Computed values

- α-cristobalite SiO2(101) with 4.9 single silanols per nm², N atom (in C7H13N2Zr; bonded to 2 C and Zr) of the adsorbed product of the step O-Zr(C5H5)(NMe2)2* + NH3 → O-Zr(C5H5)(NH2)(NMe2)* + HNMe2 (earlier: ZrCp(NMe2)3 binds at O-H and loses NMe2 as HNMe2), coverage 0.61 per nm²: HSE06 ΔSCF on r²SCAN+rVV10 geometries (remark: not checked against measurements; the product may have lower forms) core-level N 1s binding-energy shift (relative to N bonded to 2 C and Zr in gaseous ZrCp(NMe2)3, a mean over 3 such atoms) 0.67 eV
- monoclinic HfO2 (space group P21/c), Zr on Hf's site next to interstitial N, charge +1, atom: N with 2 O at 1.46 to 1.51 Å, 1 Zr at 2.16 Å and 1 Hf at 2.45 Å, part of the defect: HSE06 ΔSCF on r²SCAN geometries (remark: such values missed their lab check) core-level N 1s binding-energy shift (relative to N on O's site at charge -1) 5.74 eV